Ge5SiC2 (space group P3m1)
functional: DFT (PBEsol)
lattice constant a: 3.580 Å
lattice constant c: 12.05 Å

(110)-oriented zincblende SiGe surface, 6.0 Å film, hydrogen-capped
functional: DFT (PBE)
electron affinity: 3.20 eV

(010)-oriented Al2GaIn2P5 surface (space group Cm), 4.0 Å film
functional: WC
ionization potential: 5.63 eV

Al2SbP (space group R3m)
functional: DFT (PBEsol)
energy of formation: -0.27 eV per atom

(010)-oriented Y3LaO6 surface (space group Cm), 3.7 Å film
functional: DFT (PBEsol)
surface energy: 1.12 J/m²

B2 MgY (space group Pm-3m), (110) surface, 16.1 Å film
functional: DFT-LDA
work function: 3.93 eV

(110)-oriented β-mercuric sulfide surface (space group F-43m), 12.5 Å film
functional: DFT (PBEsol)
electron affinity: 5.11 eV

SnZrSSe3 (space group P3m1), substitutional Br on the Se site (site 2 of 3), under -1% of biaxial strain in the (0001) plane, 1 in 12
functional: DFT-LDA
calculated gap between filled and empty levels: 0.000 eV

(110)-oriented WZrTe8 surface (space group P422), 13.7 Å film
functional: DFT (PBE)
calculated band gap: 0.00 eV

(10-10)-oriented hexagonal indium(III) nitride surface, 12.3 Å film
functional: r²SCAN+D3(BJ)-ATM
ionization potential: 5.21 eV

Cs2FI (space group R-3m)
functional: DFT-LDA
remark: doubtful: it includes the strain energy of another functional's geometry
energy of formation: -2.22 eV per atom

ReMoS3Se (space group Pm), 2D sheet, 3 layers
functional: r²SCAN+D3(BJ)
calculated band gap: 0.00 eV

ZnCdCl4 (space group C2/m), 2D sheet, 1 layer
functional: HSE06@PBE
ionization potential: 8.81 eV

GeSi3 (space group R3m), neutral Ge-on-Si antisite defect (next to 4 Si), 64-atom cell
functional: DFT (PBEsol)
mean outward shift of the defect site's first shell of neighbours: 0.038 Å
largest shift of a host atom: 0.039 Å

Al2LuY3O9 (space group P31m)
functional: r2SCAN meta-GGA
energy of formation: -3.58 eV per atom

gold, (111)-oriented slab, about 12 Å thick
functional: vdW-DF-cx
work function: 5.34 eV

WMoS4 (space group P-6m2), neutral S vacancy (next to 3 Mo), under +2% of biaxial strain in the (0001) plane, 24-atom cell, from the pure elements
functional: PBE+D3(BJ)
defect formation energy: 3.53 eV

L12 MnZn3 (space group Pm-3m), (111) surface, 4.4 Å film
functional: PET-OMat-S (machine-learned potential)
remark: not the ground state
surface energy: 0.93 J/m²

Al2ScYN4 (space group R-3m), substitutional C on the N site (next to 3 Al and 3 Y), 1 in 16
functional: MACE-MPA-0+D3(BJ) (machine-learned potential)
substitution energy: 3.56 eV

Ta2SiGe (space group Pmm2)
functional: DFT-LDA
density of states within about 0.4 eV of the Fermi level: 0.405 states/eV per atom

(001)-oriented Ruddlesden-Popper barium orthoplumbate surface, 6.7 Å film
functional: DFT (PBE)
ionization potential: 3.74 eV

(0001)-oriented 4H hexagonal elemental silver surface, 12.1 Å film
functional: SCC-DFTB (tight binding)
surface energy: 1.07 J/m²
measured: Ag (Fm-3m): mean surface energy = 1.14 J/m² (crystal-vapor)

H6AlO4Cl (space group C2/c)
functional: DFT (PBEsol)
lattice constant a: 8.645 Å
lattice constant b: 13.20 Å
lattice constant c: 5.144 Å

MoTiHf2C4 (space group C2/m)
functional: PET-OMat-S (machine-learned potential)
shear modulus (Hill average): 180.4 GPa
Young's modulus (Hill average): 439.8 GPa
Poisson's ratio (Hill average): 0.219
longitudinal speed of sound in a polycrystal: 7.056 km/s
transverse speed of sound in a polycrystal: 4.232 km/s
elastic Debye temperature: 620.9 K